Simulation summary

Q: What does DFT-r2SCAN give for LuNiC2 (Amm2)?
A: The energy of formation is -0.41 eV/atom.

Q: What does DFT-r2SCAN give for NbInSrBaO6 (#216)?
A: The volume is 14.0 Å³/atom.

Q: What does r²SCAN+U give for ULi2F6 (#150)?
A: The net moment is 0.00 μB/atom.

Q: What does r²SCAN+rVV10, for the best-conducting or the mean polarisation give for ThHSe (P4/nmm) (remark: above a zero of ε1 at 1.81 eV that is too damped to count)?
A: The energy of the lowest plasmon for the best-conducting or the mean polarisation is 16.86 eV.